Simulation summary

With rev-vdW-DF2, we obtain for the band of the O-H stretch of OH bonded to Si (2 modes per cell) at the reacting site before the step O-H* + HfCl4 → O-HfCl3* + HCl on α-cristobalite SiO2(101) with 2.4 OSiMe3 and 2.4 OH per nm² (1.6 nm² cell) (remark: such values missed their lab check in r2SCAN+rVV10; one of several forms of this termination) a harmonic band position averaged over modes with intensities as weights of 3658 cm-1.